First-principles data

We ran r2SCAN meta-GGA on Ga3AgPtPd3La2 (Cm, No. 8) (remark: doubtful: it relaxed to a cell whose proportions differ from the given one's by over 8%) and found that its calculated band gap is 0.00 eV.
When AgPd3Au2Sn8 (Pm) is calculated with HSE06 hybrid DFT, the calculated band gap is 0.00 eV.